Calculated properties

We ran SevenNet-0 (machine-learned potential) on EuPb3 [Pm-3m, cubic] (remark: not the ground state) and found that its formation energy is -0.39 eV/atom. In experiments on EuPb3 (Pm-3m), the formation enthalpy is -41.94 kcal/mol (AuCu3 type, 298 K, DTA).
We ran r2SCAN+D3(BJ)-ATM on ordered Ta0.25Nb0.75Se2 [P2/m, monoclinic] (remark: doubtful: it includes the strain energy of another functional's geometry) and found that its formation energy is -0.79 eV/atom.
We ran DFT (PBEsol) on TiP [P6_3/mmc, hexagonal] and found that its formation energy is -1.28 eV/atom. Measurements on it find a formation enthalpy of -283 kJ/mol (hexagonal, 298 K).
We ran r2SCAN+rVV10 on NiAuCuAl [F-43m, cubic] (remark: doubtful: it includes the strain energy of another functional's geometry) and found that its formation energy is -0.21 eV/atom.